First-principles data

formula; space group; system; functional; result
orthorhombic CaLaFe2O6; Pmn21, orthorhombic; Y at the La position (Y_La), 1 of 4 replaced; r2SCAN; "electronic density of states near the Fermi level (within about 0.4 eV) 0.218 states/eV per atom; spin polarization P close to the Fermi level 6.03 %; net spin magnetization integrated over the cell 35.31 μ_B; highest spin moment of any atom 3.674 μ_B"
tetragonal RuCuCo2Al4; I4/mmm, tetragonal; -; r2SCAN; electronic density of states near the Fermi level (within about 0.4 eV) 0.351 states/eV per atom
cubic TaGe; P213, cubic; -; r2SCAN; electronic density of states near the Fermi level (within about 0.4 eV) 0.334 states/eV per atom
triclinic Ti7VC2N6; P1, triclinic; -; r2SCAN; electronic density of states near the Fermi level (within about 0.4 eV) 0.401 states/eV per atom
α-TiAu; -; Zr at the Au position (Zr_Au), 6.25% Zr doping; HSE06; electronic density of states near the Fermi level (within about 0.4 eV) 0.459 states/eV per atom
trigonal NbW3Se7Te; P3m1, trigonal; neutral missing Se atom (v_Se) (site 3 of 7), periodic cell with 48 atoms; r2SCAN+rVV10; electronic density of states near the Fermi level (within about 0.4 eV) 0.298 states/eV per atom
δ-MoN; P63mc; Ge substituting for Mo (site 1 of 2), 1 in 16; r2SCAN+SOC; electronic density of states near the Fermi level (within about 0.4 eV) 0.434 states/eV per atom
orthorhombic Ta2Nb10Sn3As; Pmmm, orthorhombic; -; r2SCAN+SOC; electronic density of states near the Fermi level (within about 0.4 eV) 0.931 states/eV per atom
trigonal La2Cu3Ga6; P31m, trigonal; -; r2SCAN+SOC; electronic density of states near the Fermi level (within about 0.4 eV) 0.488 states/eV per atom
cubic W3Ir; Pm-3n, cubic; -; vdW-DF-C09; electronic density of states near the Fermi level (within about 0.4 eV) 0.971 states/eV per atom
rhombohedral Sc4PtAu2Zn; R-3m, rhombohedral; Ga at the Pt position (Ga_Pt), 1 of 4 replaced; PBEsol; electronic density of states near the Fermi level (within about 0.4 eV) 0.768 states/eV per atom
WPt9Cu2; P4/mmm; Ni substituting for Cu, 1 in 8; r2SCAN+rVV10; "electronic density of states near the Fermi level (within about 0.4 eV) 0.867 states/eV per atom; spin polarization P close to the Fermi level -2.88 %; highest spin moment of any atom 1.202 μ_B"